| Formula | Case | Theory | Remark | Result |
|---|---|---|---|---|
| amorphous SiO2 with 2.1 OSiMe3 and 2.1 OH per nm² | Br atom (bonded to Hf; Br-Hf 2.56 Å; one of 2 alike) of intact adsorbed HfBr4, coverage 0.69 per nm² | r²SCAN ΔSCF on r²SCAN+rVV10 geometries | not checked against measurements; one small patch, and a learned potential made the glass; the surface is metastable, as it has a lower form | ΔBE(Br 3d5/2) vs. Br bonded to Hf in HfBr₄(g) -2.79 eV; Br 3d5/2 CLS in the initial-state approximation, relative to Br bonded to Hf in isolated HfBr₄ molecules -1.99 eV; electronic relaxation part of the bromine 3d5/2 XPS shift, referenced to Br attached to Hf in HfBr₄ vapour -0.80 eV |
| NH₂/H-terminated AlN(101̄0) (one NH₂ on each top-layer Al, one H on each top-layer N) | Br atom (no bond to the surface; accepting 4 H bonds from N) of reacted HBr (split into Br (with no bond to the surface) and H (on N)), coverage 1.08 per nm² | r²SCAN ΔSCF on r²SCAN+rVV10 geometries | not checked against measurements; other products may be lower | ΔBE(Br 3d5/2) vs. Br bonded to H in HBr(g) -5.66 eV; Br 3d5/2 CLS in the initial-state approximation, relative to Br bonded to H in isolated HBr molecules -3.42 eV; electronic relaxation part of the bromine 3d5/2 XPS shift, referenced to Br attached to H in HBr vapour -2.24 eV |